Computed values

1. diamond cubic Si (Fd-3m), (Te_Si–N_i) defect complex, charge +1, atom: Te with 4 Si at 2.56 to 2.99 Å, part of the defect: r2SCAN ΔSCF (remark: such values missed their lab check, which had only other elements; one k-point can split like atoms by about 0.3 eV) Te 3d BE shift referenced to the tellurium-on-silicon defect with charge +2 -0.93 eV, initial-state Te 3d binding-energy shift with respect to the Te_Si defect with charge +2 -1.00 eV, core-hole screening contribution to the Te 3d binding-energy shift with respect to substitutional Te_Si with charge +2 0.07 eV